Simulation summary

compound; space group; theory; result
Sc₃ZrS₄; P2/c, monoclinic; r2SCAN; "unscreened Drude plasma frequency ħω_p 4.87 eV; minimum unscreened plasma energy over polarizations 4.15 eV; lowest plasmon energy ħω_pl 3.03 eV; above-plasmon transparency window width 0.06 eV; negative of the ratio of the real to the imaginary part of the permittivity at 633 nm 2.2; solar absorptance αs (opaque) 25 %"
PuOs₂Si₂; I4/mmm, tetragonal; r2SCAN; "unscreened Drude plasma frequency ħω_p 3.46 eV; minimum unscreened plasma energy over polarizations 3.40 eV; lowest plasmon energy ħω_pl 18.25 eV; solar absorptance αs (opaque) 49 %; luminous transmittance T_lum for a 10 nm thin film 34 %; width of the hyperbolic region 0.00 eV"
Sc₂Ru₃Sn₅; I-43m, cubic; r2SCAN; "unscreened Drude plasma frequency ħω_p 2.62 eV; lowest plasmon energy ħω_pl 15.25 eV; solar absorptance αs (opaque) 52 %; luminous transmittance T_lum for a 10 nm thin film 19 %; mean interband ε″ (800–2500 nm) 14"
Hf2ZrPtAu2Al3; Amm2; r2SCAN; "unscreened Drude plasma frequency ħω_p 2.67 eV; minimum unscreened plasma energy over polarizations 2.11 eV; lowest plasmon energy ħω_pl 15.61 eV; solar absorptance αs (opaque) 47 %; luminous transmittance T_lum for a 10 nm thin film 23 %; width of the hyperbolic region 0.00 eV"